DFT results

Compound  Symmetry  System  Method  Remark  Result
CuAu-type CuInSe2  -  (100)-oriented surface, terminated by half a plane of CuSe over InSe  r2SCAN+rVV10  -  γ_surf 0.67 J/m²
ordered Hf0.75Zr0.25O2  P-1  interstitial Zr (Zr_i)  DFT-HSE06  -  (+1/0) donor level above the valence band 4.43 eV; (+1/0) donor level below the conduction band 1.08 eV; (0/−1) acceptor level above the valence band 5.19 eV; (0/−1) acceptor level below the conduction band 0.32 eV; (−1/−2) double acceptor level above the valence band 5.23 eV; (−1/−2) double acceptor level below the conduction band 0.28 eV
Bi3 S6 Sb1  P21/m  interchange of one Bi atom and one Sb atom, charge: 0  r2SCAN+rVV10  -  site-exchange energy for two neighboring atoms -0.17 eV
Pt2 Rb1 S3  R-3m  Cl at the S position (Cl_S)  DD-RSH-CAM  -  (+1/0) donor level above the valence band 1.35 eV; (+1/0) donor level below the conduction band 1.24 eV; (0/−1) acceptor level above the valence band 2.11 eV; (0/−1) acceptor level below the conduction band 0.48 eV
Al1 Ge1 P1  P3m1  H at an interstitial site (H_i), in the growth that favours it most  r2SCAN with HSE06 band edges  -  formation energy with the Fermi level at midgap 1.60 eV
Pd2 Si1  Pnma  (001)-oriented surface, terminated by Pd over Si  DFT-r2SCAN  -  mean tensile surface stress (τ_11 + τ_22)/2 1.4 N/m
Na1 P1  P212121  Ge at the P position (Ge_P), site 4a at 0.15 0.18 0.12  DD-RSH-CAM  -  (+1/0) donor level above the valence band 0.34 eV; (+1/0) donor level below the conduction band 1.46 eV; (0/−1) acceptor level above the valence band 0.77 eV; (0/−1) acceptor level below the conduction band 1.02 eV
ZrSiO4  I41/amd  vacancy of O next to interstitial H  DFT-HSE06  the atom fills the vacancy  (+3/+1) transition level above the valence band 2.30 eV; (+3/+1) transition level below the conduction band 4.15 eV; (+1/−1) transition level above the valence band 5.41 eV; (+1/−1) transition level below the conduction band 1.05 eV